PBEsol gives the (110) surface of LuFeNO [P4/mmm] (9.2 Å film) a mean distance to the nearest neighbour of 2.147 Å, a distance between the film's outermost nuclei of 7.060 Å and a shortest distance between two atoms of 2.139 Å.
r2SCAN gives the (1 1 0) facet of TaZn4Zr5 [P4/mmm] (4.7 Å thin film) a mean distance to the nearest neighbour of 2.811 Å, a distance between the film's outermost nuclei of 2.736 Å and a shortest distance between two atoms of 2.799 Å.
r2SCAN gives the (11-20) facet of AlBi2Ga [R3m] (11.2 Å thin film) a mean distance to the nearest neighbour of 2.740 Å, a distance between the film's outermost nuclei of 9.570 Å and a shortest distance between two atoms of 2.717 Å.
r2SCAN gives the (100) surface of Ag8As [I4/mmm] (8.7 Å film) a mean distance to the nearest neighbour of 2.788 Å, a distance between the film's outermost nuclei of 7.123 Å and a shortest distance between two atoms of 2.664 Å.
HSE06 gives the (0 1 0) facet of aluminum(III) oxide [C2/c] (11.5 Å thin film) a mean distance to the nearest neighbour of 1.766 Å, a distance between the film's outermost nuclei of 10.17 Å and a shortest distance between two atoms of 1.700 Å.
r2SCAN gives the (1 0 0) facet of AlCuNb [I4mm] (7.2 Å thin film) a mean distance to the nearest neighbour of 2.542 Å, a distance between the film's outermost nuclei of 5.686 Å and a shortest distance between two atoms of 2.441 Å.
r2SCAN gives the (0 1 0) facet of In3S6Sb [P21/m] (5.8 Å thin film) a mean distance to the nearest neighbour of 2.420 Å, a distance between the film's outermost nuclei of 4.357 Å and a shortest distance between two atoms of 2.328 Å.
r2SCAN predicts that the (11-20) facet of Al2CaPd4Y [P-6m2] (4.3 Å thin film) has a mean distance to the nearest neighbour of 2.544 Å, a distance between the film's outermost nuclei of 2.483 Å and a shortest distance between two atoms of 2.438 Å.